DFT results

1. monoclinic gallium oxide, Hf_Ga-O_i complex, charge 0, spin 1/2, on the Ga site with 6 O at a mean 2.00 Å, about C1 symmetry, nucleus: Ga with 4 O at 1.83 to 1.89 Å, 2.37 Å from the atom with the most spin: HSE06 hybrid DFT (remark: this charge is never the stable one; the isotropic part lacks core polarization) smallest-magnitude principal value of the ⁶⁹Ga hyperfine tensor -40.8 MHz, middle principal value of A(⁶⁹Ga) by magnitude -41.7 MHz, ⁶⁹Ga A-tensor eigenvalue of largest magnitude -44.8 MHz
2. zinc-blende gallium arsenide [F-43m], point defect Fe_i, charge +1, spin 3/2, about C3v symmetry, nucleus: Ga with 4 As at 2.45 to 2.47 Å, 4.74 Å from the atom with the most spin, mean of 3 alike: HSE06 hybrid DFT (remark: the isotropic part lacks core polarization) smallest-magnitude principal value of the ⁶⁹Ga hyperfine tensor 5.01 MHz, middle principal value of A(⁶⁹Ga) by magnitude 5.25 MHz, ⁶⁹Ga A-tensor eigenvalue of largest magnitude 6.39 MHz
3. α-gallium nitride, Ca_Ga-Mg_Ga complex, charge 0, spin 1, about C1 symmetry, nucleus: Ga with 4 N at 1.92 to 1.96 Å, 4.02 Å from the atom with the most spin: HSE06 hybrid DFT (remark: the isotropic part lacks core polarization) smallest-magnitude principal value of the ⁶⁹Ga hyperfine tensor -48.5 MHz, middle principal value of A(⁶⁹Ga) by magnitude -50.6 MHz, ⁶⁹Ga A-tensor eigenvalue of largest magnitude -51.5 MHz